Calculated properties

When Ti<sub>4</sub>Rh (R-3m) is calculated with optB86b-vdW, the formation enthalpy is -0.4 eV per atom.
When Mo<sub>2</sub>GeSi<sub>3</sub> (P4mm) is calculated with BEEF-vdW, the formation enthalpy is -0.4 eV per atom.
We ran rVV10 on Nb<sub>3</sub>MoS<sub>8</sub> (R3m) and found that its formation enthalpy is -1.1 eV per atom.
We ran PBEsol on CdSn<sub>2</sub>Se<sub>3</sub> (P-3m1) and found that its formation enthalpy is -0.4 eV per atom.
When NaCdAsO<sub>4</sub> (I-4) is calculated with LDA, the formation enthalpy is -1.5 eV per atom.
We ran PET-MAD-S 1.6 (machine-learned potential) on Au<sub>2</sub>InAlSe<sub>4</sub> (I-4) and found that its formation enthalpy is -0.5 eV per atom.
When BaNiSn<sub>2</sub> (R-3m) is calculated with GAM, the formation enthalpy is -0.2 eV per atom.
Experimentally, Zn2SiO4 (R-3) has a formation enthalpy of -1636.7 kJ/mol, or -2.4233 eV/atom (298 K). We ran GAM on zinc silicate (I-42m) (remark: doubtful: it includes the strain energy of another functional's geometry) and found that its formation enthalpy is -1.9 eV per atom.
We ran SevenNet-l3i5 (machine-learned potential) on Hf<sub>3</sub>CB<sub>2</sub> (I4/mmm) and found that its formation enthalpy is -0.6 eV per atom.
When AlScIrPt (F-43m) is calculated with PET-MAD-S 1.6 (machine-learned potential), the formation enthalpy is -1.1 eV per atom.
When Rh<sub>3</sub>Si (I4/mcm) is calculated with PBEsol, the formation enthalpy is -0.5 eV per atom.
When Li<sub>2</sub>InGaSe<sub>4</sub> (I-4) is calculated with SOGGA11 (remark: doubtful: it includes the strain energy of another functional's geometry), the formation enthalpy is -0.8 eV per atom.
When LiSrSb (P4/nmm) is calculated with HSE06, the formation enthalpy is -1.1 eV per atom.
When Rb<sub>3</sub>YI<sub>6</sub> (R-3) is calculated with LDA, the formation enthalpy is -1.9 eV per atom.
We ran PBEsol on GeMn2SiY (I4mm) and found that its formation enthalpy is -0.6 eV per atom.
We ran vdW-DF2 on BaSr<sub>2</sub>La<sub>3</sub>N<sub>3</sub>O<sub>3</sub> (Cm) and found that its formation enthalpy is -2.5 eV per atom.
We ran HSE06 on Fe<sub>3</sub>CoB<sub>2</sub> (Fmm2) and found that its formation enthalpy is -0.2 eV per atom.
When GaAl<sub>3</sub>PAs<sub>3</sub> (R3m) is calculated with AM05 (remark: doubtful: it includes the strain energy of another functional's geometry), the formation enthalpy is -0.4 eV per atom.
When HfCu<sub>3</sub>S<sub>4</sub> (P-43m) is calculated with mBEEF, the formation enthalpy is -0.7 eV per atom.
When Nb2Ta3V (R-3m) is calculated with r2SCAN, the formation enthalpy is 0.1 eV per atom.
When RbTlGeCl<sub>5</sub>Br (Imm2) is calculated with rev-vdW-DF2, the formation enthalpy is -1.3 eV per atom.
When TiNiP (P-6m2) is calculated with HSE06 (remark: doubtful: it includes the strain energy of another functional's geometry), the formation enthalpy is -1.0 eV per atom.
When Cs2PbZn2Se3S (Cm) is calculated with r2SCAN, the formation enthalpy is -1.0 eV per atom.
When hexagonal lithium zinc antimonide (P6<sub>3</sub>mc) is calculated with PET-OMat-S+D3(BJ) (machine-learned potential), the formation enthalpy is -0.4 eV per atom.
When HfTi3Pd2 (P4mm) is calculated with r2SCAN+SOC, the formation enthalpy is -0.5 eV per atom.
When MgAgInAl (Cm) is calculated with OFR2, the formation enthalpy is -0.1 eV per atom.
When Ga<sub>3</sub>Al<sub>3</sub>P<sub>5</sub>As (P3m1) is calculated with WC (remark: doubtful: it includes the strain energy of another functional's geometry), the formation enthalpy is -0.5 eV per atom.
When Sr4SSe3 (Pmmm) is calculated with PET-MAD-S 1.6+D3(BJ) (machine-learned potential), the formation enthalpy is -2.5 eV per atom.
When MgRuCuSn (F-43m) is calculated with HSE06, the formation enthalpy is -0.1 eV per atom.
When In<sub>2</sub>AlPAs<sub>2</sub> (Cm) is calculated with rev-vdW-DF2, the formation enthalpy is -0.3 eV per atom.
We ran r2SCAN+D3(BJ) on MoW<sub>3</sub>S<sub>4</sub>Se<sub>4</sub> (P1) and found that its formation enthalpy is -0.8 eV per atom.
We ran OFR2 on Cd<sub>3</sub>Hg<sub>3</sub>Se<sub>2</sub>S<sub>4</sub> (Cm) (remark: doubtful: it includes the strain energy of another functional's geometry) and found that its formation enthalpy is -0.4 eV per atom.